Fe3Rh4Ge (space group P4/mmm) by r²SCAN -> average net Bader charge per Fe atom 0.71 e, average net Bader charge per Rh atom -0.62 e, average net Bader charge per Ge atom 0.34 e
Cu₃Fe (space group P4/mmm) by r²SCAN -> distance between nearest copper atoms 2.52 Å, distance between nearest iron atoms 2.52 Å
VTi (space group P4/nmm) by r²SCAN -> absorptive part of the interband relative permittivity at 3 eV 20, absorptive part of the interband relative permittivity at 5 eV 7.6
Co₅Sc₆ (space group Immm) by r²SCAN -> plasma energy ħω_p 2.37 eV, Fermi-surface rms average of vF 3.02 ×10⁵ m/s, electrical resistivity times electron MFP 29.3 ×10⁻¹⁶ Ω m², minimum plasma frequency 1.67 eV, maximum plasma frequency 2.84 eV, best-axis ρλ 23.7 ×10⁻¹⁶ Ω m²
UNa₂Se₃ (space group C2/m) by HSE06 -> calculated band gap Eg 2.2 eV
C14H14Cl2N4O4 (space group P21/c) by r2SCAN+rVV10 shifted to the HSE06 gap -> index of refraction at 589 nm for light polarized 46° from the c-axis 1.67, RI at 589 nm (along b) 1.81, refractive index for 589 nm light polarised at an angle of 32° to the a-axis 2.02
Sr3Ag4Ge4 (space group Immm) by r²SCAN -> absorptive part of the interband relative permittivity at 0.5 eV 49, absorptive part of the interband relative permittivity at 0.75 eV 30, absorptive part of the interband relative permittivity at 1 eV 17, absorptive part of the interband relative permittivity at 1.25 eV 15, absorptive part of the interband relative permittivity at 1.5 eV 9.7, absorptive part of the interband relative permittivity at 2 eV 8.9
Ca2In6Ga (space group Cmmm) by r²SCAN -> plasma energy ħω_p 5.57 eV, Fermi-surface rms average of vF 8.41 ×10⁵ m/s, electrical resistivity times electron MFP 13.9 ×10⁻¹⁶ Ω m², minimum plasma frequency 5.05 eV, maximum plasma frequency 6.44 eV, best-axis ρλ 10.6 ×10⁻¹⁶ Ω m²
K3TlY2O6 (space group C2/m) by r²SCAN -> effective mass of electrons 0.61 m_e
LaMgSnBi (space group Pmmm) by r2SCAN+rVV10 -> D(EF) with spin-orbit interaction 0.55 per eV per atom
Fe₃CaTl₂F₁₂ (space group C2/m) by r2SCAN+U -> occupation n_2p per F atom 5.7, DOS-weighted average of E − E_VBM over occupied F 2p states -5.25 eV
CeLaSi (space group I4/mmm) by r²SCAN -> intensity reflection coefficient at 450 nm 51 %, intensity reflection coefficient at 550 nm 54 %, intensity reflection coefficient at 633 nm 53 %, intensity reflection coefficient at 650 nm 54 %